Computed values

- beta-Si3N4 [P63/m], C on Si's site next to a vacancy of N, charge +1, Cs symmetry: HSE06 at r2SCAN's lattice interatomic distance d_C–N from the defect C, averaged over 3 adjacent N atoms 1.389 Å